Calculated properties

YAG (Y3Al5O12) (Ia-3d), Sr on Y's site by DFT-HSE06 (remark: a charge may not be stable; the host's gap may be too narrow; not checked against measurements) -> transition level ε(-1/+1) measured from the VBM 0.87 eV, transition level ε(-1/+1) measured down from the CBM 5.42 eV
monoclinic zirconia (P2₁/c, #14), Ir replacing Zr (IrZr), total magnetization (μB): 1 for q = -4, 0 for q = -5 by DFT-r2SCAN (remark: it has rearranged away from the named sites; one charge is never the lowest (negative U); this method missed its lab check) -> transition level ε(-5/-4) measured from the VBM 3.55 eV, transition level ε(-5/-4) measured down from the CBM 0.61 eV
Te adsorbed on free-standing single-layer 2H-WSe₂ by DFT-HSE06 (remark: depends on the cell's size; such values missed their lab check) -> transition level ε(0/+1) measured from the VBM -0.26 eV, transition level ε(0/+1) measured down from the CBM 2.34 eV, (+1/0) charge transition level relative to the vacuum level -5.73 eV
3C-silicon carbide (F4̄3m, #216), Pt replacing Si (PtSi), total magnetization (μB): 0 for q = +2, 1 for q = +1 by DFT-r2SCAN (remark: the same atoms are lower as another defect; this method missed its lab check) -> transition level ε(+1/+2) measured from the VBM 0.44 eV, transition level ε(+1/+2) measured down from the CBM 1.28 eV
alpha-Al2O3 (R-3c), interstitial Fe, in its lowest form at each charge by DD-r2SCAN (remark: the spin is unsure; not checked against measurements) -> transition level ε(+1/+2) measured from the VBM 5.77 eV, rate of change with pressure of ET − EV for the (+2/+1) level 5 meV/GPa, pressure derivative of the (+2/+1) level depth below the conduction-band minimum 45 meV/GPa
monoclinic hafnium oxide, N–N defect pair (NO–NO), at O sites with 3 Hf neighbors (average 2.08 Å) and 3 Hf neighbors (average 2.08 Å), spin moment 1 μB in the +3 charge state and 2 μB in the +2 charge state, with the +3 charge state in a metastable structure by DFT-r2SCAN (remark: it has rearranged away from the named sites; the spin is unsure; this method missed its lab check) -> transition level ε(+2/+3) measured from the VBM 1.18 eV, transition level ε(+2/+3) measured down from the CBM 3.41 eV
tetragonal ZrSiO₄ (zirconium silicate) (I4₁/amd, #141), Mo at an interstitial site (Moᵢ) by DD-RSH-CAM (remark: a lower state may be missing; less sure for a partly filled d or f shell; a charge may not be stable; this method missed its lab check) -> transition level ε(+4/+5) measured from the VBM 2.87 eV, transition level ε(+4/+5) measured down from the CBM 5.12 eV, transition level ε(+3/+4) measured from the VBM 2.97 eV, transition level ε(+3/+4) measured down from the CBM 5.02 eV
monoclinic gallium oxide, C at an interstitial site (Cᵢ) by G₀W₀@r2SCAN + r2SCAN relaxation energies (remark: a lower state may be missing; the host's gap may be too narrow; not converged with the cell's size; not checked against measurements) -> transition level ε(-1/0) measured from the VBM 4.15 eV, transition level ε(-2/-1) measured from the VBM 4.03 eV
quartz-type germanium dioxide, Al replacing Ge (AlGe), total magnetization (μB): 1 for q = 0, 0 for q = -1 by DFT-r2SCAN (remark: this method missed its lab check) -> transition level ε(-1/0) measured from the VBM 0.84 eV, transition level ε(-1/0) measured down from the CBM 3.38 eV
Si (silicon), S–Al defect pair (SSi–AlSi), lowest-energy configuration for each charge state by DFT-HSE06 -> transition level ε(0/+1) measured from the VBM 0.90 eV, rate of change with pressure of ET − EV for the (+1/0) level 8 meV/GPa, pressure derivative of the (+1/0) level depth below the conduction-band minimum -26 meV/GPa
cubic La2O3 (Ia-3), interstitial Ag by DD-RSH-CAM (remark: a lower state may be missing; the carriers may be the host's own; less sure for a partly filled d or f shell; r2SCAN misplaces the host's 4f levels; a charge may not be stable; the host's gap may be too wide; this method missed its lab check) -> transition level ε(+2/+3) measured from the VBM 1.34 eV, transition level ε(+2/+3) measured down from the CBM 4.87 eV, transition level ε(+1/+2) measured from the VBM 1.50 eV, transition level ε(+1/+2) measured down from the CBM 4.71 eV
In on Se's site in free-standing monolayer 1T-PtSe2 by DFT-HSE06 (remark: an unsure charge correction; such values missed their lab check) -> transition level ε(-2/-1) measured from the VBM 2.38 eV, transition level ε(-2/-1) measured down from the CBM -0.40 eV, (-1/-2) charge transition level relative to the vacuum level -3.75 eV
cubic boron nitride, Ce replacing B (CeB) by DD-RSH-CAM (remark: not converged with the cell's size; less sure for a partly filled d or f shell; not checked against measurements) -> transition level ε(0/+1) measured from the VBM 4.21 eV, transition level ε(0/+1) measured down from the CBM 2.33 eV
beta-silicon nitride (P6₃/m, #176), C–B defect pair (CN–BSi), N sublattice position coordinated by 3 Si atoms, mean separation 1.73 Å, total spin magnetization 0 μB (charge state 0), 1 μB (charge state -1) by DFT-HSE06 -> transition level ε(-1/0) measured from the VBM 1.68 eV, transition level ε(-1/0) measured down from the CBM 4.09 eV
one Rh atom inserted into a silicon-rich a-SiN:H network containing 13% hydrogen, average of the lowest-energy sites of the cells by r2SCAN+rVV10 on r2SCAN geometries (remark: not checked against measurements; the glass is a bond-switching model) -> transition level ε(0/+1) measured from the VBM 0.83 eV, transition level ε(-1/0) measured from the VBM 0.97 eV
antiferrodistortive strontium titanate, Re replacing Ti (ReTi), total magnetization (μB): 1 for q = +2, 2 for q = +1 by DD-r2SCAN (remark: depends on the cell's size; may include a distortion of the host itself) -> transition level ε(+1/+2) measured from the VBM 2.45 eV, transition level ε(+1/+2) measured down from the CBM 1.30 eV
Cu2O (Pn-3m), Cl on O's site, net spin 1 μB at charge 0 and 0 μB at charge -1, in a metastable form at charge 0 by DD-r2SCAN (remark: it has rearranged away from the named sites; one charge is never the lowest (negative U)) -> transition level ε(-1/0) measured from the VBM 0.77 eV, transition level ε(-1/0) measured down from the CBM 1.37 eV
rhombohedral lanthanum aluminate, Rh replacing Al (RhAl) by DD-RSH-CAM (remark: less sure for a partly filled d or f shell; r2SCAN misplaces the host's 4f levels; the host's gap may be too wide) -> transition level ε(+1/+2) measured from the VBM 1.14 eV, transition level ε(+1/+2) measured down from the CBM 5.28 eV, transition level ε(0/+1) measured from the VBM 1.93 eV, transition level ε(0/+1) measured down from the CBM 4.49 eV, transition level ε(-1/0) measured from the VBM 5.03 eV, transition level ε(-1/0) measured down from the CBM 1.39 eV
cubic ordered AlSb₀.₇₅As₀.₂₅ (P4̄3m, #215), P at an interstitial site (Pᵢ), atomically ordered alloy by r2SCAN+rVV10 with HSE06 band edges (remark: a lower state may be missing; the guest may have taken a host atom's site; spin-orbit coupling matters here, and is left out; a charge may not be stable) -> transition level ε(+1/+3) measured from the VBM 0.29 eV, transition level ε(+1/+3) measured down from the CBM 1.13 eV
cubic ordered Ga₀.₇₅Al₀.₂₅P (P4̄3m, #215), Ti replacing Al (TiAl), atomically ordered alloy by DFT-HSE06 (remark: less sure for a partly filled d or f shell; this method missed its lab check) -> transition level ε(0/+1) measured from the VBM 0.71 eV, transition level ε(0/+1) measured down from the CBM 1.57 eV, transition level ε(-1/0) measured from the VBM 1.66 eV, transition level ε(-1/0) measured down from the CBM 0.63 eV
zinc blende boron phosphide (F4̄3m, #216), Ar at an interstitial site (Arᵢ) by DFT-HSE06 (remark: the carriers may be the host's own; a lower state may be missing; this method missed its lab check) -> transition level ε(0/+1) measured from the VBM 0.72 eV, transition level ε(0/+1) measured down from the CBM 1.25 eV
trigonal lithium niobate, vanadium replacing Li by G₀W₀@r2SCAN + r2SCAN relaxation energies (remark: less sure for a partly filled d or f shell; the host's gap is unsure; not converged with the cell's size; not checked against measurements) -> transition level ε(+3/+4) measured from the VBM 2.38 eV
Si on Sn's site in free-standing monolayer SnS (puckered) by r2SCAN+rVV10 + spin-orbit coupling (remark: the same atoms are lower as another defect; one charge is never the lowest in HSE06 (negative U); an unsure charge correction; such values missed their lab check) -> transition level ε(-2/-1) measured from the VBM 2.01 eV, transition level ε(-2/-1) measured down from the CBM -0.22 eV, (-1/-2) charge transition level relative to the vacuum level -2.95 eV
zinc-blende CdTe (F-43m), W on Cd's site, in its lowest form at each charge by DD-r2SCAN (remark: not checked against measurements) -> transition level ε(0/+1) measured from the VBM 1.37 eV, rate of change with pressure of ET − EV for the (+1/0) level -23 meV/GPa, pressure derivative of the (+1/0) level depth below the conduction-band minimum 106 meV/GPa